According to GGA-PBE, C15 ZrZn2 (uniaxial strain ∥ [001]: -1%) has an average DOS within approximately ±0.2 eV of the Fermi level of 1.224 states/eV per atom.